DFT results

At the r2SCAN meta-GGA level, NbAg2SbO6 (10-17) (R-3) shows a surface energy γ of 1.07 J/m2.